DFT results

We ran r2SCAN + T-matrix and Boltzmann transport on Cr on Al's site in alpha-Al2O3 (R-3c) (charge -1, 4 unpaired electrons, no free-carrier scattering, 1e20 defects/cm³) (remark: this method missed its lab check on dopants that give free carriers; the defect's scattering is probably a little low; leaves out scattering by the defect's spin or reorientation) and found that its lattice thermal conductivity at 300 K (perpendicular to c) is 28.5 W/(m K) and its lattice thermal conductivity at 300 K (along c) is 29.5 W/(m K). When an Y-for-Si substitution in β-SiC (+1 charge state with 2 unpaired e⁻, excluding scattering by free carriers) is calculated with PBEsol (partly with r2SCAN force constants) + T-matrix and Boltzmann transport (remark: the same calculation in r2SCAN missed its lab check on dopants that give free carriers; the defect's scattering is probably a little low; leaves out scattering by the defect's spin or reorientation; may not be converged in the phonon mesh; from a small supercell, whose images affect the defect strongly), the lattice thermal conductivity at 300 K (1e17 defects/cm³) is 478 W/(m K), the lattice thermal conductivity at 300 K (1e18 defects/cm³) is 447 W/(m K), the lattice thermal conductivity at 300 K (1e19 defects/cm³) is 338 W/(m K) and the lattice thermal conductivity at 300 K (1e20 defects/cm³) is 155 W/(m K). We ran HSE06 (partly with r2SCAN force constants) + T-matrix and Boltzmann transport on a La-for-In substitution in bixbyite In2O3 (In(C2) site, q = +2, without phonon-carrier scattering, n_def = 1e20 cm⁻³) (remark: the same calculation in r2SCAN missed its lab check on dopants that give free carriers; the defect's scattering is probably a little low) and found that its lattice thermal conductivity at 300 K (with only the defect's force-constant change) is 8.64 W/(m K). We ran r2SCAN + T-matrix and Boltzmann transport on interstitial Co in diamond cubic Si (Fd-3m) (charge +1, 2 unpaired electrons, no free-carrier scattering) (remark: this method missed its lab check on dopants that give free carriers; leaves out scattering by the defect's spin or reorientation) and found that its lattice thermal conductivity at 300 K (1e17 defects/cm³) is 165 W/(m K), its lattice thermal conductivity at 300 K (1e18 defects/cm³) is 162 W/(m K), its lattice thermal conductivity at 300 K (1e19 defects/cm³) is 143 W/(m K), its lattice thermal conductivity at 300 K (1e20 defects/cm³) is 90.5 W/(m K) and its lattice thermal conductivity at 300 K (1e21 defects/cm³) is 36.5 W/(m K). When an As-for-Se substitution in sphalerite ZnSe (charge state -1, free-carrier scattering neglected, defect concentration 1 × 10²⁰ cm⁻³) is calculated with PBEsol (partly with r2SCAN force constants) + T-matrix and Boltzmann transport (remark: the same calculation in r2SCAN missed its lab check on dopants that give free carriers; the defect's scattering is probably a little low; the change in the bonds probably reaches beyond the atoms calculated), the lattice thermal conductivity at 300 K (free paths limited by boundaries to 20 nm) is 3.66 W/(m K), the lattice thermal conductivity at 300 K (free paths limited by boundaries to 100 nm) is 7.37 W/(m K) and the lattice thermal conductivity at 300 K (free paths limited by boundaries to 1000 nm) is 13.1 W/(m K). We ran r2SCAN + T-matrix and Boltzmann transport on an As-for-O substitution in rutile SnO2 (q = +3, As relaxed off-site to a vacancy–interstitial-like geometry, no electron–phonon scattering, isotropic average) (remark: this method missed its lab check on dopants that give free carriers; the defect's scattering is probably a little low) and found that its lattice thermal conductivity at 300 K (1e17 defects/cm³) is 47.0 W/(m K), its lattice thermal conductivity at 300 K (1e18 defects/cm³) is 46.2 W/(m K), its lattice thermal conductivity at 300 K (1e19 defects/cm³) is 39.7 W/(m K), its lattice thermal conductivity at 300 K (1e20 defects/cm³) is 21.4 W/(m K) and its lattice thermal conductivity at 300 K (1e21 defects/cm³) is 7.64 W/(m K). When interstitial Au in zinc-blende GeSi (F-43m) (ordered model, charge +1, no free-carrier scattering, 1e20 defects/cm³) is calculated with PBEsol (partly with r2SCAN force constants) + T-matrix and Boltzmann transport (remark: the same calculation in r2SCAN missed its lab check on dopants that give free carriers; may not be converged in the phonon mesh; the real, disordered material conducts heat much less well; rough, as an atom is too loosely held to be harmonic), the lattice thermal conductivity at 300 K (with only the defect's force-constant change, as if it had no mass) is 48.9 W/(m K). When a Co interstitial defect in zinc blende GaAs (1 × 10^20 defects per cm^3, each with charge +1 and 2 unpaired electrons, no phonon scattering by free carriers) is calculated with PBEsol (partly with r2SCAN force constants) + T-matrix and Boltzmann transport (remark: the same calculation in r2SCAN missed its lab check on dopants that give free carriers; the defect's scattering is probably a little low; leaves out scattering by the defect's spin or reorientation), the lattice thermal conductivity at 300 K (free paths limited by boundaries to 20 nm) is 5.00 W/(m K), the lattice thermal conductivity at 300 K (free paths limited by boundaries to 100 nm) is 9.64 W/(m K) and the lattice thermal conductivity at 300 K (free paths limited by boundaries to 1000 nm) is 16.7 W/(m K). We ran r2SCAN + T-matrix and Boltzmann transport on a Fe interstitial defect in alpha-GaN (1 × 10^20 defects per cm^3, each with charge +3 and 5 unpaired electrons, no phonon scattering by free carriers) (remark: this method missed its lab check on dopants that give free carriers; the defect's scattering is probably a little low; leaves out scattering by the defect's spin or reorientation) and found that its lattice thermal conductivity at 300 K (perpendicular to c) is 101 W/(m K) and its lattice thermal conductivity at 300 K (along c) is 91.7 W/(m K). We ran r2SCAN + T-matrix and Boltzmann transport on an Al-for-Zn substitution in cubic ZnTe (charge state +1, free-carrier scattering neglected, defect concentration 1 × 10²⁰ cm⁻³) (remark: this method missed its lab check on dopants that give free carriers; the defect's scattering is probably a little low) and found that its lattice thermal conductivity at 300 K (with only the defect's force-constant change) is 17.1 W/(m K). When a Mg interstitial defect in diamond (C) (charge state -2, free-carrier scattering neglected) is calculated with r2SCAN + T-matrix and Boltzmann transport (remark: this method missed its lab check on dopants that give free carriers), the lattice thermal conductivity at 300 K (1e17 defects/cm³) is 2310 W/(m K), the lattice thermal conductivity at 300 K (1e18 defects/cm³) is 2090 W/(m K), the lattice thermal conductivity at 300 K (1e19 defects/cm³) is 1240 W/(m K) and the lattice thermal conductivity at 300 K (1e20 defects/cm³) is 453 W/(m K). When a B-for-In substitution in ZnInGaO4 (No. 160) (ordered supercell, q = +3, 1 unpaired electron, off-site B, no phonon–carrier scattering, 1×10²⁰ cm⁻³, direction-averaged) is calculated with r2SCAN + T-matrix and Boltzmann transport (remark: this method missed its lab check on dopants that give free carriers; leaves out scattering by the defect's spin or reorientation; the real, disordered material conducts heat much less well), the lattice thermal conductivity at 300 K (with only the defect's mass change) is 22.2 W/(m K). We ran HSE06 (partly with r2SCAN force constants) + T-matrix and Boltzmann transport on a Ni-for-Ga substitution in alpha-Ga2O3 (No. 167) (1 × 10^20 defects per cm^3, each with charge -1 and 2 unpaired electrons, no phonon scattering by free carriers) (remark: the same calculation in r2SCAN missed its lab check on dopants that give free carriers; the defect's scattering is probably a little low; leaves out scattering by the defect's spin or reorientation) and found that its lattice thermal conductivity at 300 K (perpendicular to c) is 14.0 W/(m K) and its lattice thermal conductivity at 300 K (along c) is 15.4 W/(m K). We ran HSE06 (partly with r2SCAN force constants) + T-matrix and Boltzmann transport on an As interstitial defect in wurtzite BeO (No. 186) (charge state +3, free-carrier scattering neglected, defect concentration 1 × 10²⁰ cm⁻³) (remark: the same calculation in r2SCAN missed its lab check on dopants that give free carriers; the defect's scattering is probably a little low) and found that its lattice thermal conductivity at 300 K (perpendicular to c) is 97.0 W/(m K) and its lattice thermal conductivity at 300 K (along c) is 98.0 W/(m K). When interstitial Fe in wurtzite ZnO (P63mc) (charge +2, 4 unpaired electrons, no free-carrier scattering, averaged over directions) is calculated with r2SCAN + T-matrix and Boltzmann transport (remark: this method missed its lab check on dopants that give free carriers; the defect's scattering is probably a little low; leaves out scattering by the defect's spin or reorientation), the lattice thermal conductivity at 300 K (1e17 defects/cm³) is 48.0 W/(m K), the lattice thermal conductivity at 300 K (1e18 defects/cm³) is 47.4 W/(m K), the lattice thermal conductivity at 300 K (1e19 defects/cm³) is 42.9 W/(m K), the lattice thermal conductivity at 300 K (1e20 defects/cm³) is 26.5 W/(m K) and the lattice thermal conductivity at 300 K (1e21 defects/cm³) is 9.92 W/(m K). When a Pd-for-Al substitution in wurtzite AlN (-3 charge state, excluding phonon scattering by free carriers, isotropic average) is calculated with HSE06 (partly with r2SCAN force constants) + T-matrix and Boltzmann transport (remark: the same calculation in r2SCAN missed its lab check on dopants that give free carriers; the defect's scattering is probably a little low; from a small supercell, whose images affect the defect strongly; rough, as an atom is too loosely held to be harmonic), the lattice thermal conductivity at 300 K (1e17 defects/cm³) is 338 W/(m K), the lattice thermal conductivity at 300 K (1e18 defects/cm³) is 324 W/(m K), the lattice thermal conductivity at 300 K (1e19 defects/cm³) is 250 W/(m K), the lattice thermal conductivity at 300 K (1e20 defects/cm³) is 98.9 W/(m K) and the lattice thermal conductivity at 300 K (1e21 defects/cm³) is 23.3 W/(m K). We ran PBEsol (partly with r2SCAN force constants) + T-matrix and Boltzmann transport on a Pb-for-In substitution in cubic InAs (No. 216) (charge state +1, free-carrier scattering neglected) (remark: the same calculation in r2SCAN missed its lab check on dopants that give free carriers; the defect's scattering is probably a little low; the host's gap nearly or wholly closes in this functional) and found that its lattice thermal conductivity at 300 K (1e17 defects/cm³) is 20.8 W/(m K), its lattice thermal conductivity at 300 K (1e18 defects/cm³) is 20.7 W/(m K), its lattice thermal conductivity at 300 K (1e19 defects/cm³) is 19.7 W/(m K), its lattice thermal conductivity at 300 K (1e20 defects/cm³) is 15.0 W/(m K) and its lattice thermal conductivity at 300 K (1e21 defects/cm³) is 7.79 W/(m K). We ran r2SCAN + T-matrix and Boltzmann transport on a Mg interstitial defect in AlSb (No. 216) (charge state +2, free-carrier scattering neglected, defect concentration 1 × 10²⁰ cm⁻³) (remark: this method missed its lab check on dopants that give free carriers; the defect's scattering is probably a little low) and found that its lattice thermal conductivity at 300 K (with only the defect's force-constant change, as if it had no mass) is 38.1 W/(m K). When a H-for-N substitution in c-BN (charge q = 0, with off-site relaxation of H, n_def = 1×10²⁰ cm⁻³) is calculated with r2SCAN + T-matrix and Boltzmann transport (remark: this method missed its lab check), the lattice thermal conductivity at 300 K (with only the defect's mass change) is 716 W/(m K) and the lattice thermal conductivity at 300 K (with only the defect's force-constant change) is 285 W/(m K). We ran r2SCAN + T-matrix and Boltzmann transport on a C-for-N substitution in β-Si3N4 (2c N site (threefold axis), q = +1, C off-site, no free-carrier scattering, 1×10²⁰ cm⁻³, direction-averaged) (remark: this method missed its lab check on dopants that give free carriers; the defect's scattering is probably a little low; this method makes the pure crystal's conductivity far too high) and found that its lattice thermal conductivity at 300 K (with only the defect's force-constant change) is 141 W/(m K). We ran PBEsol (partly with r2SCAN force constants) + T-matrix and Boltzmann transport on Ta on Al's site in zinc-blende AlAs (F-43m) (charge +2, no free-carrier scattering) (remark: the same calculation in r2SCAN missed its lab check on dopants that give free carriers; the defect's scattering is probably a little low; from a small supercell, whose images affect the defect strongly) and found that its lattice thermal conductivity at 300 K (1e17 defects/cm³) is 70.0 W/(m K), its lattice thermal conductivity at 300 K (1e18 defects/cm³) is 65.6 W/(m K), its lattice thermal conductivity at 300 K (1e19 defects/cm³) is 47.7 W/(m K), its lattice thermal conductivity at 300 K (1e20 defects/cm³) is 21.0 W/(m K) and its lattice thermal conductivity at 300 K (1e21 defects/cm³) is 6.84 W/(m K). When a Cu interstitial defect in B1 MgO (1 × 10²⁰ cm⁻³ defects in the +2 charge state, 1 unpaired electron each, excluding scattering by free carriers) is calculated with r2SCAN + T-matrix and Boltzmann transport (remark: this method missed its lab check on dopants that give free carriers; the defect's scattering is probably a little low; leaves out scattering by the defect's spin or reorientation; may not be converged in the phonon mesh), the lattice thermal conductivity at 300 K (with only the defect's force-constant change, as if it had no mass) is 30.6 W/(m K). When a Cr-for-Ga substitution in zinc blende GaP (1 × 10^20 defects per cm^3, each with charge -1 and 4 unpaired electrons, no phonon scattering by free carriers) is calculated with r2SCAN + T-matrix and Boltzmann transport (remark: this method missed its lab check on dopants that give free carriers; leaves out scattering by the defect's spin or reorientation; rough, as its electronic state depends on the k-points), the lattice thermal conductivity at 300 K (with only the defect's mass change) is 95.4 W/(m K). We ran PBEsol (partly with r2SCAN force constants) + T-matrix and Boltzmann transport on a C interstitial defect in zinc blende BP (No. 216) (charge state 0, 1×10²⁰ defects per cm³) (remark: the same calculation in r2SCAN missed its lab check; from a small supercell, whose images affect the defect strongly; the force constants are rough) and found that its lattice thermal conductivity at 300 K (with only the defect's force-constant change, as if it had no mass) is 120 W/(m K).